Q: What does r2SCAN + one-dimensional multiphonon theory with HSE06 coupling give for C on Si's site next to Ti on Si's site in beta-Si3N4 (space group P63/m) (net spin 1 μB at charge -1 and 0 μB at charge -2, in a metastable form at charge -1) (remark: the spin is unsure; from an extrapolated curve; other routes probably dominate; such values missed their lab check badly, and real capture can be far faster)?
A: The direct multiphonon-emission cross section for valence-band hole capture at room temperature, q = -2 is 6e-18 cm².

Q: What does DD-r2SCAN + one-dimensional multiphonon theory with HSE06 coupling give for substitutional beryllium on the gallium site adjacent to a vacant arsenic site in gallium arsenide (μ_tot(q = +2) = 0 μB, μ_tot(q = +1) = 1 μB) (remark: one charge is never the lowest (negative U); such values missed their lab check badly, and real capture can be far faster)?
A: The direct multiphonon-emission cross section for valence-band hole capture at room temperature, q = +1 is 2.3e-16 cm².

Task: estimate the HISS + one-dimensional multiphonon theory with HSE06 coupling result for Ir on Al's site in wurtzite AlN (space group P63mc) (net spin 0 μB at charge +2 and 1 μB at charge +1) (remark: other routes probably dominate; such values missed their lab check badly, and real capture can be far faster).
Answer: direct multiphonon-emission cross section for valence-band hole capture at room temperature, q = +1 2.7e-24 cm²

Q: What does HSE06 + one-dimensional multiphonon theory give for substitutional nitrogen on the carbon site adjacent to a vacant carbon site in 4H-silicon carbide (first defect on the hexagonal (h) and second on the cubic (k) C site, net magnetic moment 1 μB when the charge is +2 and 0 μB when it is +1) (remark: the pair isn't bound at some charges; such values missed their lab check badly, and real capture can be far faster)?
A: The direct multiphonon-emission cross section for valence-band hole capture at room temperature, q = +1 is 5.5e-19 cm², the direct multiphonon-emission cross section for valence-band hole capture at 150 K, q = +1 is 4.5e-20 cm², the direct multiphonon-emission cross section for valence-band hole capture at 450 K, q = +1 is 2.3e-18 cm², the nonradiative hole capture coefficient at room temperature, direct multiphonon emission, for a centre initially in charge state +1 is 5e-12 cm³/s and the local Arrhenius activation energy of the cross-section for capturing a hole at charge +1, near 300 K is 0.09 eV.

Q: What does HSE06 + one-dimensional multiphonon theory give for substitutional fluorine on the oxygen site adjacent to a vacant indium site in bixbyite indium(III) oxide (In sublattice position coordinated by 6 O atoms, mean separation 2.19 Å, total spin magnetization 1 μB (charge state -1), 0 μB (charge state -2)) (remark: one charge is never the lowest (negative U); other routes probably dominate; such values missed their lab check badly, and real capture can be far faster)?
A: The direct multiphonon electron capture cross-section at room temperature, charge state -1 is 7.2e-19 cm², the direct multiphonon electron capture cross-section at 150 K, charge state -1 is 3.1e-19 cm², the direct multiphonon electron capture cross-section at 450 K, charge state -1 is 9.6e-19 cm², the electron capture coefficient Cn at room temperature by direct multiphonon capture, initial charge state -1 is 1.8e-11 cm³/s and the Eσ for electron capture near 300 K, initial charge state q = -1 is 0.02 eV.

Q: What does r2SCAN + one-dimensional multiphonon theory with HSE06 coupling give for substitutional manganese on the titanium site in tetragonal STO (μ_tot(q = 0) = 3 μB, μ_tot(q = -1) = 4 μB) (remark: depends on the cell's size; may include a distortion of the host itself; from an extrapolated curve; such values missed their lab check badly, and real capture can be far faster)?
A: The direct multiphonon electron capture cross-section at room temperature, charge state 0 is 7.8e-19 cm².

Q: What does HSE06 + one-dimensional multiphonon theory give for Bi on Al's site in rhombohedral LaAlO3 (space group R-3c) (net spin 0 μB at charge +2 and 1 μB at charge +1) (remark: one charge is never the lowest (negative U); other routes probably dominate; such values missed their lab check badly, and real capture can be far faster)?
A: The direct multiphonon electron capture cross-section at room temperature, charge state +2 is 1.6e-19 cm², the direct multiphonon electron capture cross-section at 150 K, charge state +2 is 2.2e-19 cm², the direct multiphonon electron capture cross-section at 450 K, charge state +2 is 1.8e-19 cm², the electron capture coefficient Cn at room temperature by direct multiphonon capture, initial charge state +2 is 2.4e-12 cm³/s and the Eσ for electron capture near 300 K, initial charge state q = +2 is 0.00 eV.

Q: What does HISS + one-dimensional multiphonon theory with HSE06 coupling give for substitutional silicon on the hafnium site in polar orthorhombic hafnia (space group Pca21, #29) (spin-polarized, total moment 0 μB at charge state 0 and 1 μB at charge state -1, not the lowest-energy structure but a metastable one at charge state 0) (remark: the carrier changes its orbital on the way; from an extrapolated curve; such values missed their lab check badly, and real capture can be far faster)?
A: The direct multiphonon electron capture cross-section at room temperature, charge state 0 is 1.9e-16 cm².

Q: What does HISS + one-dimensional multiphonon theory with HSE06 coupling give for a substitutional tin dopant adjacent to the copper interstitial in silicon (μ_tot(q = +1) = 0 μB, μ_tot(q = 0) = 1 μB) (remark: depends on the cell's size; from an extrapolated curve; other routes probably dominate; such values missed their lab check badly, and real capture can be far faster)?
A: The direct multiphonon electron capture cross-section at room temperature, charge state +1 is 9.2e-15 cm².

Q: What does r2SCAN + one-dimensional multiphonon theory with HSE06 coupling give for substitutional germanium on the silicon site adjacent to the sodium interstitial in alpha-quartz silica (spin-polarized, total moment 0 μB at charge state +1 and 1 μB at charge state 0, not the lowest-energy structure but a metastable one at charge state +1) (remark: one charge is never the lowest (negative U); one vibration describes it poorly; from an extrapolated curve; near or past the s-wave limit, so it only shows fast capture; such values missed their lab check badly, and real capture can be far faster)?
A: The direct multiphonon electron capture cross-section at room temperature, charge state +1 is 1.2e-13 cm².

Task: estimate the r2SCAN + one-dimensional multiphonon theory with HSE06 coupling result for a vacant gallium site adjacent to the hydrogen interstitial in monoclinic gallium(III) oxide (Ga sublattice position coordinated by 4 O atoms, mean separation 1.84 Å, total spin magnetization 1 μB (charge state -1), 0 μB (charge state -2), metastable state of the -1 defect) (remark: the host also self-traps holes; from an extrapolated curve; near or past the s-wave limit, so it only shows fast capture; such values missed their lab check badly, and real capture can be far faster).
Answer: direct multiphonon-emission cross section for valence-band hole capture at room temperature, q = -2 7.9e-14 cm²

Task: estimate the r2SCAN + one-dimensional multiphonon theory with HSE06 coupling result for the tantalum interstitial in gallium nitride (μ_tot(q = +3) = 0 μB, μ_tot(q = +2) = 1 μB) (remark: the same atoms are lower as another defect; from an extrapolated curve; other routes probably dominate; depends on where the coupling is taken; such values missed their lab check badly, and real capture can be far faster).
Answer: direct multiphonon electron capture cross-section at room temperature, charge state +3 1.8e-16 cm²

Task: estimate the HISS + one-dimensional multiphonon theory with HSE06 coupling result for substitutional mercury on the titanium site in rutile titanium dioxide (space group P42/mnm, #136) (μ_tot(q = +2) = 0 μB, μ_tot(q = +1) = 1 μB) (remark: one charge is never the lowest (negative U); depends on the cell's size; other routes probably dominate; such values missed their lab check badly, and real capture can be far faster).
Answer: direct multiphonon electron capture cross-section at room temperature, charge state +2 6.9e-20 cm²

Task: estimate the DD-r2SCAN + one-dimensional multiphonon theory with HSE06 coupling result for substitutional lead on the zirconium site in baddeleyite (zirconium dioxide) (μ_tot(q = -1) = 1 μB, μ_tot(q = -2) = 0 μB) (remark: one charge is never the lowest (negative U); such values missed their lab check badly, and real capture can be far faster).
Answer: direct multiphonon electron capture cross-section at room temperature, charge state -1 2.6e-22 cm²

Q: What does HISS + one-dimensional multiphonon theory with HSE06 coupling give for substitutional osmium on the germanium site in rutile germania (space group P42/mnm, #136) (μ_tot(q = 0) = 2 μB, μ_tot(q = -1) = 1 μB) (remark: other routes probably dominate; such values missed their lab check badly, and real capture can be far faster)?
A: The direct multiphonon electron capture cross-section at room temperature, charge state 0 is 5.1e-22 cm².

Q: What does DD-r2SCAN + one-dimensional multiphonon theory with HSE06 coupling give for F on O's site next to interstitial H in α-Al2O3 (space group R-3c) (net spin 1 μB at charge +3 and 0 μB at charge +2, in a metastable form at charge +3) (remark: the pair isn't bound at some charges; the repulsion is overstated; such values missed their lab check badly, and real capture can be far faster)?
A: The direct multiphonon-emission cross section for valence-band hole capture at room temperature, q = +2 is 3.9e-20 cm².